Computed values

CuHfGe2 [P4/nmm], (100) face, 5.6 Å film by r²SCAN+SOC -> work function 4.42 eV